monoclinic Co₆H in C2/m
functional: r2SCAN
volume: 9.6 Å³/atom

triclinic Tl₃Fe₅O₉ in P-1
functional: r2SCAN
volume: 13.3 Å³/atom

rhombohedral FeMoCl₆ in R3
functional: r²SCAN+U+rVV10
volume: 23.7 Å³/atom

Cs2BiTaO6 in Fm-3m
functional: HSE06
volume: 14.6 Å³/atom